{"compound": "cubic Mn3Cu", "space_group": "#221", "method": "r2SCAN meta-GGA", "magnetic moment [μB/atom]": 2.49}
{"compound": "tetragonal copper aluminum selenide", "space_group": "#84", "method": "r2SCAN+D4", "mean electronic relative permittivity": 5.071, "long-wavelength refractive index (mean over directions)": 2.252, "birefringence (extraordinary less ordinary index)": 0.151, "lab value": "CuAlSe2 (I-42d): electronic permittivity = 6.3 (298 K, from refractive index squared); CuAlSe2 (chalcopyrite, I-42d): refractive index = 2.6"}